DFT results

PBEsol gives an isolated 1 nm thick (110) slab of cobalt monoaluminide (space group Pm-3m) (5-layer slab at 300 K, current in the [001] direction) (remark: not checked against measurements) a ballistic conductance per width (Fermi level shifted by -0.2 eV) of 11.5 G₀/nm, a ballistic conductance per width (Fermi level shifted by -0.1 eV) of 11.9 G₀/nm, a ballistic conductance per width (Fermi level shifted by +0.1 eV) of 9.45 G₀/nm and a ballistic conductance per width (Fermi level shifted by +0.2 eV) of 9.24 G₀/nm.